First-principles data

When a 2D sheet of HfSTe in P3m1 (3 layers) is calculated with optB86b-vdW, the work function is 4.8 eV. We ran DFT-PBEsol on the (101) surface of Co2Pt3Cu in P4/mmm (7.8 Å film) and found that its magnetic moment is 0.8 μB/atom. We ran DFT-r2SCAN on a neutral nickel-on-gold antisite in Ni3AuC in Pm-3m (35-atom cell) (remark: doubtful) and found that its density of states within about 0.4 eV of the Fermi level is 0.801 states/eV per atom and its net spin moment of the cell is 5.558 μB. We ran rVV10 on a 2D sheet of InAlCl6 in C2 (4 layers) and found that its cleavage energy is 0.2 J/m2.